indium monoarsenide [F-43m, No. 216] (under uniaxial tension along [111], all other stress components relaxed) was studied in r2SCAN, where its d(In–As) of the most stretched bond at tensile strain ε = 0% equals 2.646 Å, its d(In–As) of the most stretched bond at tensile strain ε = 1% equals 2.659 Å, its d(In–As) of the most stretched bond at tensile strain ε = 2.5% equals 2.680 Å, its d(In–As) of the most stretched bond at tensile strain ε = 5% equals 2.720 Å, its d(In–As) of the most stretched bond at tensile strain ε = 7.5% equals 2.767 Å and its d(In–As) of the most stretched bond at tensile strain ε = 10% equals 2.824 Å.